According to r²SCAN molecular dynamics, the recoil ejection of H from the surface of clean Si(100)-p(2×2) buckled-dimer surface after addition of 0.8 HF per nm² (3.666 eV H recoil perpendicular to and away from the surface, site 0.07 Å below the outermost atom, 1 H–Si surface bond, cell area 1.18 nm², 0 K, one run) has a H kinetic energy perpendicular to the surface at 2.15 fs of 2.56 eV, a H kinetic energy perpendicular to the surface at 4.98 fs of 1.15 eV, a H kinetic energy perpendicular to the surface at 9.26 fs of 0.50 eV and a H kinetic energy perpendicular to the surface at 15.41 fs of 0.24 eV.